Calculated properties

PBEsol gives a neutral native Sc interstitial in Sc<sub>5</sub>CO<sub>5</sub> (C2/m, No. 12) (33-atom supercell, elemental reference states) a defect formation energy of -1.27 eV. MACE-MPA-0 (machine-learned potential) predicts that potassium silver ruthenium chloride (KAgRuCl<sub>6</sub>) (P312, No. 149) has a shear modulus (Hill average) of 3.78 GPa, a Young's modulus (Hill average) of 10.22 GPa, an elastic constant C11 of 23.91 GPa, an elastic constant C12 of 14.71 GPa, an elastic constant C13 of 7.01 GPa and an elastic constant C33 of 11.54 GPa. rVV10 gives a neutral vanadium-site vacancy (site 1 of 2) in vanadium diselenide (P6<sub>3</sub>/mmc, No. 194) (supercell of 36 atoms, under vanadium-rich conditions) a defect formation energy of 3.29 eV. PET-MAD-S 1.6+D3(BJ) (machine-learned potential) predicts that Ba<sub>2</sub>Lu<sub>2</sub>CuAgS<sub>6</sub> (Amm2, No. 38) has a bulk modulus of 61 GPa. PBEsol predicts that CaNi<sub>2</sub>SiAs (I4mm, No. 107) has a density of states within about 0.4 eV of the Fermi level of 0.616 states/eV per atom. PET-OMat-S (machine-learned potential) predicts that a (001) slab of BaCuBSe<sub>3</sub> (C2/m, No. 12) (7.1 Å thick layer) has a surface energy of 0.08 J/m2. HISS gives a (100) slab of GaB<sub>2</sub>P<sub>3</sub> (Imm2, No. 44) (6.7 Å thick layer) an ionization energy of 6.30 eV. r²SCAN predicts that a (001) slab of niobium molybdenum germanide (Nb<sub>6</sub>Mo<sub>5</sub>Ge) (Immm, No. 71) (13.5 Å thick layer) has a surface energy of 2.90 J/m2. r2SCAN+D3(BJ)-ATM+SOC predicts that a (101) slab of zirconium indium nitride (Zr<sub>4</sub>In<sub>2</sub>N) (I4<sub>1</sub>/amd, No. 141) (8.7 Å thick layer) has a density of states within about 0.2 eV of the Fermi level of 0.846 states/eV per atom. PBEsol+D3(BJ) predicts that a 2D form of Sn<sub>3</sub>S<sub>4</sub>Se<sub>2</sub> (C2/m, No. 12) (1-layer-thick film) (remark: doubtful: it includes the strain energy of another functional's geometry) has an energy of formation of -0.39 eV/atom. WC gives a N-for-O substitution (site 3 of 3) in double perovskite Ca<sub>2</sub>NiWO<sub>6</sub> (1 in every 24 substituted) a net spin moment of the cell of 7.002 μB and a largest spin moment on one atom of 1.541 μB. PBEsol predicts that a (001) slab of Ag-Al compound AgAl (P2<sub>1</sub>/m, No. 11) (13.3 Å thick layer) has a work function of 4.44 eV.